DFT results

formula, space group, method, theoretical VBM–CBM gap [eV]
Ra2N, P-3m1, r2SCAN+D4, 0.00
MgInAsTe, P-3m1, HSE06, 0.00